Simulation summary

| Crystal | Space group | Case | Method | Remark | Result |
|---|---|---|---|---|---|
| wurtzite AlN | - | B_Al–Zr_Al center, charge +1, atom: B with 4 N at 1.63 to 1.70 Å, part of the defect | r2SCAN | - | ground-state partial charge on boron from Bader analysis 2.14 e |
| bare Rh(111) | - | F atom (bonded to 3 Rh of the surface; one of 2 alike) of the adsorbed product of the step WF5* → WF4* + F* (earlier: WF6 dissociates at its bond to F), coverage 1.01 per nm² | PBEsol ΔSCF on r²SCAN+rVV10 geometries | not checked against measurements; the product may have lower forms | BE(F 1s) + Φ(adsorbate-free surface) − BE(F 1s, F bonded to W in WF6 gas) -5.24 eV |
| a-InGaZnO (In:Ga:Zn = 2:1:1) | - | In atom (bonded to 6 O; to 7 O without the defect; 2.37 Å from the defect) at an O vacancy with one H 3.4 Å away (charge -1; as H on metal; the missing O was bonded to 3 In and 1 Zn; the metals nearest to the vacant site are Ga at 1.6 Å, In at 1.7 Å, In at 2.4 Å, Zn at 3.0 Å and In at 3.6 Å) | HSE06 on r²SCAN geometries | such values missed their lab check, which had only other elements; a learned potential made the glass; metals trap two of the electrons, and in HSE06 such forms are almost never as stable as charge +1 | indium-115 quadrupolar coupling C_Q 185 MHz |
| Si28B6P4O75 glass (a borophosphosilicate with Si, B and P in the atomic proportions 14:3:2) | - | reaction Si-O + CH3OH → Si-OCH3 + H-O of one molecule with one Si-O bond, at one 1.61 Å bond picked as typical, with the attacked Si bonded to 4 O, and the leaving O to 2 Si at an angle of 137° to the bond | PBE0-D3(BJ) on r²SCAN+rVV10 geometries | the glass is a bond-switching model; the highest of 2 saddles | calculated band gap Eg at Γ for the transition structure 7.60 eV |
| iPrOH adsorbed on hydroxylated β-Ga2O3(010), with 5.8 terminal OH and 5.8 bridging OH per nm² | - | coverage 0.73 per nm², intact | r²SCAN+rVV10 | - | shortest bond from adsorbate O to surface Ga 2.12 Å; shortest H-bond length, O-H···O, measured from the adsorbate's H to the acceptor O 1.82 Å; maximum change in C–O bond length upon adsorption 0.028 Å; maximum change in O–H bond length upon adsorption 0.022 Å |
| monoclinic ZrO2 | - | C_O–Sr_Zr center, charge -2, on the O site with 4 Zr at 2.15 to 2.27 Å, atom: O with 2 Zr at 1.96 to 2.07 Å and 1 Sr at 2.35 Å, 2.3 Å from the defect | r²SCAN ΔSCF | such values missed their lab check | O 1s core-level shift relative to the same site in the perfect crystal -0.92 eV; O 1s core-level shift with respect to the site-averaged pristine bulk value -1.14 eV; O 1s BE shift due to initial-state effects, relative to the same lattice site in the pristine bulk -0.94 eV; final-state contribution to the O 1s core-level shift relative to the same site in the perfect crystal 0.02 eV |
| an O vacancy near the interface of amorphous La2O3 on amorphous HfO2 | - | 0.4 Å into the amorphous La2O3 from interface 2, at a site bonded to 1 Hf + 3 La | HSE06 | one site in one model | total spin magnetization in charge state 0 0.00 Bohr magnetons; minimum Hf-La distance across the vacancy (q = 0) 3.49 Å |
| H elimination from adsorbed SiH3OCH3 to adsorbed SiH2OCH3 on Si-terminated ZrSi2(021) (lattice axes c < a < b) | - | - | harmonic transition-state theory on rev-vdW-DF2 | this method missed its lab check on barriers | log₁₀ of the forward rate constant kf (s⁻¹) at 200 °C 11.1; log₁₀ of the forward rate constant kf (s⁻¹) at 300 °C 11.6; log₁₀ of the forward rate constant kf (s⁻¹) at 400 °C 11.9; log10 of the backward rate constant in site⁻¹ s⁻¹ at 300 °C and unit coverages 1.2; log10 of the reactive sticking coefficient at 300 °C -0.1 |
| gas-phase dissociative electron attachment e⁻ + AlMe2(CH2Ph) → AlMe(CH2Ph) + CH3⁻ | - | - | CCSD(T)//ωB97X-D3(BJ) | not checked against measurements | thermochemical onset at 0 K 3.49 eV |
| Al on the W site at the (112)[1-10] symmetric tilt grain boundary in C11b WSi2 | - | one solute atom per 0.82 nm² | r2SCAN | not checked against measurements | segregation energy at the free surface for the solute in its preferred site on either fracture surface, zero at a substitutional site in bulk WSi2 (negative = segregates) -3.12 eV |
| the sublimation Ga2(C11H23NO3)2(Me)2(s) → Ga2(C11H23NO3)2(Me)2(g) (C11H23NO3 has SMILES COCCN(CC(C)(C)[O-])CC(C)(C)[O-]) | - | molecular crystal, space group P-1, 1 formula unit per primitive cell, hypothetical packing copied from the Al analogue | rev-vdW-DF2 | this method missed its lab check on differences between like compounds; probably too high, as the crystal has no thermal expansion or disorder | entropy change from crystal to vapour at 298 K and a pressure of 1 bar 307 J/(mol K) |
| amorphous ZnSnO3 | - | reaction Zn-O + H2O → Zn-OH + H-O of one molecule with one Zn-O bond, at one 1.98 Å bond picked for a low product, with the attacked Zn bonded to 5 O, and the leaving O to 2 Zn and 2 Sn at angles of 94°, 102° and 108° to the bond | PBE0-D3(BJ) on r²SCAN+rVV10 geometries | the same calculation in r2SCAN+rVV10 missed its lab check on reaction energies; a learned potential made the glass; other bonds change too; the search is unsure in glasses with a metal; the attacked bond doesn't fully break | E(product) − E(empty glass) − E(free molecule) -0.15 eV |
| amorphous GaZnO_x (Ga/Zn = 2/1) | - | Zn atom (bonded to 4 O; 3.67 Å from the defect) at an O vacancy (charge +2; the missing O was bonded to 2 Ga and 1 Zn; nearest metals Ga at 2.0 Å, Ga at 2.4 Å, Zn at 2.9 Å, Ga at 3.0 Å and Zn at 3.7 Å) | r2SCAN | not checked against measurements; a learned potential made the glass; includes a lasting rearrangement of the glass; without the cell's charged background, about 0.2 eV higher per unit of positive charge; with the core hole its sign may differ | initial-state chemical shift of the Zn 1s binding energy from its mean in the defect-free film -0.10 eV; Zn 1s binding energy shift without final-state effects, relative to the same atom in the absence of the defect 0.51 eV |
| amorphous InZnO_x (In/Zn = 1/2) | - | O atom (bonded to 2 In and 2 Zn; 3.39 Å from the defect) at interstitial H (charge +1; as a hydroxyl; nearest metals Zn at 2.4 Å, Zn at 2.5 Å, Zn at 2.5 Å, In at 2.6 Å and Zn at 2.6 Å) | r2SCAN | such values missed their lab check; a learned potential made the glass | ¹⁷O NMR quadrupolar coupling parameter C_Q 2.18 MHz; asymmetry ηQ of the quadrupole coupling tensor 0.73 |
| o-HfO2 | Pca21 | Mg_Hf–V_O center, charge -1, spin 1/2, on the O site with 3 Hf at a mean 2.10 Å, about C1 symmetry, nucleus: O with 2 Hf at 2.00 to 2.08 Å and 1 Mg at 2.12 Å, 3.18 Å from the atom with the most spin | PBEsol on HSE06 geometries | the electron may be partly the host's own; the sign means little, as η is near 1 | CQ(¹⁷O) 0.84 MHz |
| bare RuAl(110) surface | - | ordered monolayer of the thiol C8H18S (R-SH → RS* + ½ H2, R = octyl), 5.32 molecules per nm², 2 per cell | rev-vdW-DF2 | this kind of calculation missed its lab check; r2SCAN+rVV10's magnetism here may be an artefact | monolayer height, measured from the uncoated surface's highest atom to the molecules' highest atom with H omitted 11.7 Å |
| Ge4Se3S | P-1 | point defect Pt_i, an ordered alloy | r²SCAN+rVV10 | - | net atomic charge of Pt from Bader analysis, defect charge state +2 -0.30 e; net atomic charge of Pt from Bader analysis, defect charge state 0 -0.38 e |
| hydrolysis of the Si–O bond in SiF3-OTi(OH)3 (titanium silicate cluster model) by water in aqueous solution | - | 3 further explicit waters, in pure water, associative path | ωB97M-V/SMD//B3LYP-D4 | this method missed its lab check; includes the metal's uptake of water; the metal may hold too few waters; forms with a further bridge, which can be much lower, were left out | electronic energy of the reactant complex relative to the isolated reactants -63.0 kJ/mol; ΔEel(separated reactants → TS1, Si–O formation + H transfer) -40.3 kJ/mol; relative electronic energy of the first intermediate (adduct, separated reactants = 0) -89.8 kJ/mol; electronic energy of the second saddle point (H transfer) relative to the separated-reactant asymptote -25.0 kJ/mol; relative electronic energy of the second intermediate (adduct, separated reactants set to zero) -58.5 kJ/mol; electronic energy of the post-reactive complex measured from the reactants at infinite separation -78.9 kJ/mol |
| Hf0.5Zr0.5O2 (orthorhombic, (100) orientation) on SiO2 (amorphous) | - | O atom (bonded to 1 Zr at 1.93 Å and 1 Hf at 1.94 Å with an angle of 126°; 2.5 Å from the defect's centre; 0.5 Å into the orthorhombic Hf0.5Zr0.5O2 from the interface) at an O vacancy (charge 0; 3.0 Å into the orthorhombic Hf0.5Zr0.5O2 from the interface) in a stack | PBEsol ΔSCF on HSE06 geometries | atoms' shifts narrowly missed their lab check; one small model of the interface; the alloy is an ordered stand-in | O 1s core-level shift vs. the average line in pristine orthorhombic Hf0.5Zr0.5O2 -0.58 eV; initial-state (ground-state) contribution to the O 1s CLS vs. the mean line in pristine orthorhombic Hf0.5Zr0.5O2 -0.52 eV; O 1s core-level shift due to final-state effects, taking as reference the mean line inside the defect-free orthorhombic Hf0.5Zr0.5O2 film -0.06 eV |
| thermal ALD of CoAl on Al/Co-terminated CoAl(110) from Co(tmeda)Cl2, then AlH3(N(CH3)3) | - | doses: 10 Pa for 2 s then 100 Pa for 10 s, with 5 s purges, tmeda: tetramethylethylenediamine | a mean-field microkinetic model on RPBE//rev-vdW-DF2 (worse than guessing on published processes) | this model missed its lab check; the model has no sink for the precursor's carbon, so any that stays limits growth; the cycles deposit an excess of the co-reactant's metal, with solid Al4C3 favoured; the co-reactant alone keeps depositing its own metal | net Al deposition per ALD cycle at 100 °C 49 atoms/nm²; net Co deposition per ALD cycle at 100 °C 0.00 atoms/nm² |
| 6-cation-layer rutile (P42/mnm) GeO2(110) slab in vacuum | - | 2×1 cell, bare, doped with 2 Sc for Ge and 1 O vacancy per 36 Å² cell, dopants in the middle layers | r²SCAN on r²SCAN+rVV10 geometries | not checked against measurements | solution energy (taking up bixbyite Sc2O3 and giving off rutile GeO2) 1.514 eV per Sc; magnitude of the doping-induced change in the vacuum-level step 0.71 eV |
| a-InGaZnO (In:Ga:Zn = 1:2:1) | - | O atom (bonded to 1 In, 1 Ga and 1 Zn; 2.62 Å from the defect) at interstitial H (charge -1; as H on metal; nearest metals Ga at 1.6 Å, Zn at 2.6 Å, Ga at 2.8 Å, Zn at 2.9 Å and In at 3.0 Å) | LAK on r²SCAN geometries | such values missed their lab check; a learned potential made the glass; usually not the lowest form at this charge; includes a lasting rearrangement of the glass; the sign means little, as η is near 1 | ¹⁷O NMR quadrupolar coupling parameter C_Q 4.97 MHz |
| solid Fe(C11H16O2)(CO)3 (C11H16O2 has SMILES CC(C)(C)C(=O)OC1=CC=CCC1) | - | molecular crystal, space group P21/c, 4 formula units per primitive cell | rev-vdW-DF2 | - | mean r(Fe–C) 1.950 Å; shortest O···H contact between neighbouring molecules 2.38 Å; closest intermolecular H···H contact 2.12 Å; shortest C···H contact between neighbouring molecules 2.83 Å; shortest Fe···C contact between neighbouring molecules 4.31 Å |
| amorphous SiOₓ (x = 1.5) containing one interstitial Ag atom | - | charge +1, mean over cells | r2SCAN | not checked against measurements; the glass is a bond-switching model | barrier for 10 Å migration out of its deepest site 0.43 eV |